Calculated properties

| formula | symmetry | case | functional | result |
|---|---|---|---|---|
| titanium trialuminide | I4/mmm | Cr substitutional on Ti (CrTi) | RPBE on r²SCAN geometries | local magnetic moment on Cr 1.43 Bohr magnetons |
| Nb2N | P-31m | Cr migration by the vacancy mechanism, on Nb's site, paired with a vacancy of Nb | optB86b-vdW on r²SCAN geometries | m_Cr, lowest-energy state 1.37 Bohr magnetons |